Computed values

compound	symmetry	functional	volume per atom [Å³ per atom]
Zr₂CN	Fd3̄m, no. 227	DFT (PBEsol)	12.3
BiMgAlS₄	P4/nnc, no. 126	DFT (r2SCAN)	23.0